* ordered Sn₀.₅Ge₀.₅Se (Pmc2₁), 2D sheet, number of layers: 3: DFT-LDA (remark: doubtful) electron affinity (EA) 4.7 eV
* TaMoSTe₃ (P3m1), Bi(Te) center (site 3 of 3), 16.7% Bi substitution: PBE+D3(BJ) (remark: doubtful) N(E) within ~0.4 eV of E_F 0.620 states/eV per atom
* Co₃Fe(11-20) surface (P-6m2), slab thickness = 3.7 Å: GGA-PBEsol N(E) within ~0.2 eV of E_F 1.119 states/eV per atom, maximum local spin moment 2.874 Bohr magnetons
* NbVN2 (P-6m2), (11-20) surface, 5.7 Å film: GGA-PBE N(E) within ~0.2 eV of E_F 0.746 states/eV per atom
* V₂B₃(001) surface (Cmcm), slab thickness = 7.5 Å: GGA-PBE work function 4.7 eV
* SnGeBi4Te8 (C2/m): DFT-LDA CBM effective mass 0.12 mₑ
* ordered PtGe₀.₅Si₀.₅(010) surface (Pmc2₁), slab thickness = 6.0 Å: GGA-PBE (remark: doubtful) N(E) within ~0.2 eV of E_F 0.533 states/eV per atom
* Li4Na2HgPb (P4/mmm): GGA-PBEsol mean atomic volume 20 Å3/atom
* Cu2Al3 (P-3m1): EAM (force field) mean atomic volume 14 Å3/atom
* W₂NbTaS₅O₃ (Cm): PET-MAD-S 1.6 (machine-learned potential) K_0 166 GPa
* SiC₃ (C2): GFN1-xTB (tight binding) mean atomic volume 8 Å3/atom
* Sc₂Sb₂S₃Te₃ (Cm), 2D sheet, 1L: rev-vdW-DF2 (remark: doubtful) E_vac − E_VBM 5.6 eV